Computed values

Ir2Nb (I41/amd) / DFT (r2SCAN) / E_form -0.64 eV per atom
Sc2Zr2Co2In5 (P2/m) / DFT (r2SCAN) / maximum local magnetic moment 1.06 Bohr magnetons / magnetization 0.00 T / absolute spin polarisation at the Fermi level 0.00 % / energy change from FM to the most stable non-FM ordering -21 meV per magnetic atom
ZrTi2N (P63/mmc) / r²SCAN, from the optical spectrum / Drude plasma frequency 3.44 eV
AlRhY (Pnma) / DFT (r2SCAN) / calculated band gap 0.00 eV
W3B2 (I41/amd) / DFT (r2SCAN) / energy width of the hyperbolic regime 0.00 eV / C* (CIE L*C*h) 7 / lightness L* 81.5 / a* value -1 / colour coordinate b* 7 / lowest plasma energy E_p over electric-field directions 5.03 eV
Cu2BS3 (Cmc21) / Boltzmann equation in r²SCAN (remark: without scattering by electrons; metallic, and in good metals electrons carry most of the heat; the lattice part leaves out scattering by electrons, so may be too high) / κ_L,max/κ_L,min at 300 K (r2SCAN, BTE) 1.16 / κ_lat along the lowest-conductivity axis (T = 300 K, BTE, r²SCAN) 5.95 W/mK / lattice thermal conductivity (κ_xx + κ_yy + κ_zz)/3 at 300 K (r2SCAN, BTE) 6.51 W/mK
La3Cu3Bi4 (I-43d) / DFT (r2SCAN) / V/N 25.6 Å³/atom
BiAlB2O6 (R-3) / PBE0 (remark: without LO-TO splitting) / highest Γ-point phonon frequency 1281 1/cm
ordered Mg0.4Hg0.2Zn0.4Se (I-4m2) / phonons at Γ and the response to a field (r²SCAN+rVV10) / static dielectric constant ε_s (AMSET input) 10.6 / effective polar optical phonon energy 17 meV
K2Sb3Te6 (C2/m) / phonons alone in r²SCAN, at 300 K / electron MFP at 300 K from r²SCAN 6.6 nm
Al2MoO6 (P42/mnm) / DFT (r2SCAN) / maximum directional lattice thermal conductivity at 300 K from the Boltzmann transport equation with r2SCAN 11.97 W/mK
CuGa3As2Te2 (P-4m2) / hybrid DFT (HSE06) / HSE06 BTE lattice thermal conductivity κ_L in the best-conducting direction at 300 K 13.65 W/mK